{"formula": "freestanding (100)-oriented nonpolar Pbcn HfO₂ thin film with a thickness of 8 cation layers", "case": "indexed on a 4.9 × 5.7 × 5.2 Å cell, bare", "xc": "r²SCAN on r²SCAN+rVV10 geometries", "remark": "not checked against measurements", "specific surface energy (mean of both faces) [J/m²]": 2.11, "energy with respect to the bulk monoclinic (P21/c) phase [meV per cation]": 582.4, "E(parent bulk) − E(monoclinic P21/c bulk) [meV per cation]": 92.7, "unsigned vacuum potential jump ΔV_vac between opposite faces [eV]": 0.00}
{"formula": "a free-standing (010) film of 6 cation layers cut from monoclinic (P21/c) ZrO2", "case": "1×2 cell, bare", "xc": "LDA on r²SCAN+rVV10 geometries", "remark": "not checked against measurements", "specific surface energy (mean of both faces) [J/m²]": 1.58, "energy with respect to the bulk monoclinic (P21/c) phase [meV per cation]": 440.8, "unsigned vacuum potential jump ΔV_vac between opposite faces [eV]": 0.00}
{"formula": "isolated slab with 8 metal-atom layers built from bulk ferroelectric Pca21 Hf₀.₅Zr₀.₅O₂ in the (101) orientation", "case": "polar axis c, Hf and Zr in alternate planes, with 1 × (Cl⁻ added on the positive face and H⁺ added on the negative face) per 37 Å² cell", "xc": "HSE06 on r²SCAN+rVV10 geometries", "remark": "not checked against measurements", "specific surface energy (mean of both faces, relative to the crystal and free HCl at 0 K) [J/m²]": 1.08, "excess energy over the bulk monoclinic (P21/c) polymorph and free HCl molecules at 0 K [meV per cation]": 377.3, "E(parent bulk) − E(monoclinic P21/c bulk) [meV per cation]": 66.5, "energy of reaction of the pristine film with HCl, per charge pair formed on its faces (negative if exothermic) [eV]": -3.277}